Computed values

## wz-AlN with a cation-site Lu concentration of 41.7%, fully relaxed Al28Lu20N48 supercell, one special quasi-random structure
LDA results
remark: the same calculation in r2SCAN+rVV10 missed its lab check
optical dielectric constant normal to the c-axis: 5.63
out-of-plane optical dielectric constant (parallel to c): 5.86

## zirconium-doped wurtzite Al0.75Sc0.25N (12.5% of the cation sites) with 4.17% compensating cation vacancies, fully relaxed Al28Sc12Zr6N48 supercell, one special quasi-random structure
r²SCAN results
remark: the same calculation in r2SCAN+rVV10 missed its lab check
optical dielectric constant normal to the c-axis: 5.27
out-of-plane optical dielectric constant (parallel to c): 5.52